Simulation summary

| Crystal | Space group | Theory | Remark | Calculated E_gap [eV] | measured |
|---|---|---|---|---|---|
| GaO3Si | P1, no. 1 | HSE06 | - | 5.19 | - |
| fcc aluminum | - | r²SCAN | - | 0.00 | band gap 0 eV (a metal, no gap) |
| Ag2KTe2 | I4/mmm, no. 139 | r2SCAN+rVV10 | - | 0.00 | - |
| Br3NaSr | R-3, no. 148 | HSE06 | - | 5.63 | - |
| Co3FeZr2 | R-3m, no. 166 | r²SCAN | - | 0.00 | - |
| CoGaGe | Pnma, no. 62 | r²SCAN | - | 0.00 | - |
| CaGe2Zn2 | I4/mmm, no. 139 | r²SCAN | - | 0.00 | - |
| Sr2GeO4 | P-3m1 | HSE06 | - | 4.19 | - |
| Cs2P3 | Fmmm | HSE06 | - | 1.43 | - |
| lithium orthoantimonate (Li3SbO4) | P2/c, no. 13 | HSE06 | - | 5.11 | - |
| AgCu2Pr2 | Cmmm, no. 65 | r²SCAN | 4f levels left out | 0.00 | - |
| Mg2N8Si5 | Pmn2_1, no. 31 | HSE06 | - | 4.97 | - |